We ran rev-vdW-DF2 on the reaction Hf(NH)I2* + H* → Hf(NH)I* + HI* on Hf/N-terminated HfN(100) (remark: this method missed its lab check; a lower minimum lies just before the saddle; the saddle is mainly another motion than the bond's breaking; a reactant or product has no intact minimum) and found that its activation barrier with respect to the separately adsorbed reactants is 2.92 eV.
When MoO₂Cl₂ on clean Cu(110) (molecularly adsorbed at 0.93 per nm²) is calculated with r²SCAN+rVV10 (remark: partly dissociated, with a bond stretched by over 18%; at best metastable, as a reacted form is lower in r2SCAN+rVV10), the Q_Bader(adsorbate), net is -1.19 e and the ΔΦ_ads is 0.53 eV.